DFT results

Formula  Space group  System  Theory  Remark  Result
CuAu-ordered Ga0.5Al0.5As  P-4m2, #115  -  r2SCAN+rVV10  -  density 4.52 g/cm³; energy above competing phases 4 meV/atom; cohesive energy 3.74 eV/atom
brannerite-type MnV2O6  C2/m  -  r2SCAN+U  -  bulk modulus 80 GPa
tetragonal BiAsO4  I41/amd, #141  -  a calculation of effective masses (r2SCAN on HSE06's structure, without spin-orbit coupling)  -  density-of-states mass of the electrons 4.24 mₑ; density-of-states mass of the holes 3.50 mₑ; mean hole mass 0.98 mₑ; electrons' least distance to the next band, among the states near their edge 0.00 eV; electron mass in the lightest direction 1.16 mₑ; electron mass in the heaviest direction 2.02 mₑ
trigonal Tl2WO4 (11-22) surface  P-3m1, #164  -  DFT-r2SCAN  perhaps lowered by a distortion  surface energy 0.2 J/m2
SiTeO4  P21/m  -  DFT-r2SCAN  -  volume 14 Å³/atom
orthorhombic ScH2I (010) surface  Pcca, #54  -  DFT-r2SCAN  -  ionization potential 5.5 eV
tetragonal Mg5Bi2Te2  I-42d, #122  -  r2SCAN+rVV10  -  volume 32 Å³/atom
hexagonal Sc4HC2SbO  P63mc, #186  -  DFT-r2SCAN  -  calculated band gap 0.0 eV
orthorhombic CaTa2O4 (010) surface  Pmm2, #25  -  DFT-r2SCAN  may be polar  surface energy 1.9 J/m2
monoclinic MnPd3Te8  C2/m, #12  -  r2SCAN+rVV10  -  formation energy -0.3 eV/atom
skutterudite EuPt4Ge12  -  -  DFT-r2SCAN  -  volume 19 Å³/atom
Cu3GaAl8O15  P1  -  DFT-r2SCAN  -  density-of-states mass of the electrons 0.63 mₑ; density-of-states mass of the holes 13.51 mₑ; electrons' least distance to the next band, among the states near their edge 1.06 eV; electron mass in the lightest direction 0.44 mₑ; electron mass in the heaviest direction 0.80 mₑ; distance from the electrons' edge to the other spin's 0.00 eV
orthorhombic Mg2ZrTe4  Cmmm, #65  -  r2SCAN+rVV10  -  formation energy -1.0 eV/atom
cubic Sr3SbBr3  I4132, #214  -  DFT-HSE06  -  calculated least direct gap 2.36 eV
monoclinic Ir9O (001) surface  C2/m, #12  slab: large  DFT-r2SCAN  -  adsorption energy of H by r2SCAN -0.45 eV; adsorption energy of CH3 by r2SCAN 0.74 eV; adsorption energy of H less that of CH3 by r2SCAN -1.19 eV
Ca2C3H3Br4  P-3  -  DFT-HSE06  -  calculated band gap 3.0 eV